Calculated properties

gas-phase reaction LaCp3(thf) → LaCp3 + THF, thf: tetrahydrofuran
functional: PBE0-D3(BJ)
La-L bond length in the reactant (L = leaving ligand, bound through O): 2.631 Å
cumulative Wiberg-Mayer bond order of the leaving ligand to the remaining fragment: 0.26
relaxed force constant (1/compliance constant) of the scissile bond: 49 N/m
Bader charge of the leaving ligand in the reactant: 0.02 e
electronic dissociation energy to frozen fragments: 86 kJ/mol

gas-phase reaction LaCl2(OMe) → LaCl2 + OMe
functional: PBE0-D3(BJ)
La-L bond length in the reactant (L = leaving ligand, bound through O): 2.075 Å
cumulative Wiberg-Mayer bond order of the leaving ligand to the remaining fragment: 1.16
relaxed force constant (1/compliance constant) of the scissile bond: 283 N/m
Bader charge of the leaving ligand in the reactant: -0.65 e
electronic dissociation energy to frozen fragments: 490 kJ/mol